DFT results

HfMnIrRh (F-43m, no. 216) by PET-OMat-S (machine-learned potential) → formation energy -0.64 eV/atom
GdCo3B2 (P6/mmm, no. 191) by PBEsol → a 4.976 Å, unit-cell parameter c 2.963 Å, D_calc 9.296 g/cm³, average nearest-neighbor distance ⟨d_NN⟩ 2.198 Å, mean separation ⟨d⟩ between gadolinium and its 20 closest neighbors 2.896 Å [experiment: a = 5.056 Å (298 K)]